First-principles data

[r²SCAN+rVV10] P6/mmm ScB2(10-11) on P63/mmc AuSn(10-10): work of separation = 2.00 J/m², shortest film–substrate distance = 2.13 Å, work function of the film minus that of the substrate = -0.543 eV
[r²SCAN+rVV10] Sc2S3(001)/HfSe2(0001) junction: work of separation = 0.318 J/m², shortest film–substrate distance = 3.03 Å, interface dipole (ID) = 0.404 eV
[r²SCAN+rVV10] FePt(001)/Sm2O2Se(01-11) junction (remark: this method failed a lab check: work of separation): work of separation = 1.49 J/m²
[r²SCAN+rVV10] Sn(100)/hexagonal Co(0001) junction: work of separation = 2.50 J/m², shortest film–substrate distance = 2.53 Å, work function of the film minus that of the substrate = -0.928 eV